| Compound | Symmetry | System | experiment | Method | Remark | ΔH_f [eV atom⁻¹] |
|---|---|---|---|---|---|---|
| In2BAlAs4 | R3m | - | - | GGA-PBEsol | - | 0.02 |
| ScZnAlO4 | Imma | - | - | BEEF-vdW | - | -2.79 |
| TaHf2MoCo2 | Fmm2 | - | - | HSE | - | 0.05 |
| InGaS2Se | Cm | - | - | LDA | doubtful: it includes the strain energy of another functional's geometry | -0.60 |
| TiRuAuPt | Pmmm | - | - | MACE-MPA-0 (machine-learned potential) | - | -0.45 |
| ZrTi2Te6 | P-31m | - | - | r²SCAN+rVV10 | - | -0.90 |
| ZrV5Sn2 | P-4m2 | - | - | r²SCAN | - | -0.07 |
| Cs2NaAsBr2Cl4 | I4/mmm | - | - | GGA-PBEsol | - | -1.49 |
| CaY2O4 | Fd-3m | - | - | BEEF-vdW | - | -3.47 |
| Zr6GaSi | Pm-3 | - | - | SG4 | - | -0.39 |
| Y2Se2Te | Immm | - | - | GGA-PBEsol | - | -1.73 |
| CsRb2TaSe4 | I-42m | - | - | optB88-vdW | - | -1.20 |
| Au3NbSe2Te2 | Cmm2 | - | - | HSE | - | -0.40 |
| ScRhZn4 | F-43m | - | - | GGA-PBEsol | - | -0.50 |
| LaFe2C2 | I4/mmm | - | - | LDA | doubtful: it includes the strain energy of another functional's geometry | -0.35 |
| Cu3Ge | Pm-3m | - | - | HSE | - | 0.00 |
| TaHfSi | Fmmm | - | - | r²SCAN | - | -0.70 |
| ZrAlC2 | P4/mmm | - | - | r²SCAN-L | - | -0.10 |
| HfZrSc2Ga4Sb4 | I4mm | - | - | rSCAN | doubtful: it includes the strain energy of another functional's geometry | -0.49 |
| LaIn2 | Fd-3m | - | - | GGA-PBEsol | - | -0.54 |
| fluorite-type yttrium dihydride | - | - | formation enthalpy = -226 kJ/mol, or -0.781 eV/atom (from hydrogen-saturated metal and H2 gas, van't Hoff plot) | rMS-RPBEl | - | -0.68 |
| Zn3SSeTe | Imm2 | - | - | revTPSS | - | -0.54 |
| RhInO4 | P21/c | - | - | r²SCAN | - | -1.10 |
| AgIrS2 | R3m | - | - | GGA-PBEsol | - | -0.17 |
| La2SeF2Cl2 | R-3m | - | - | rVV10 | - | -3.17 |
| Ca2SnTe3 | P-3m1 | - | - | r²SCAN | - | -1.34 |
| AlCoB | P4/nmm | - | - | RPA@r²SCAN | - | -0.18 |
| GePb3C3Sn | Cm | - | - | r²SCAN | - | 1.06 |
| CTiV | P-3m1 | 4 + 4 superlattice | - | GGA-PBEsol | - | -0.58 |
| Ga2Al2As3Sb | C2 | - | - | r²SCAN+rVV10 | - | -0.42 |
| LaAu5 | F-43m | - | - | PET-MAD-S 1.6 (machine-learned potential) | - | -0.53 |
| Mg3SeO2 | Cmc21 | - | - | r²SCAN-L | - | -2.29 |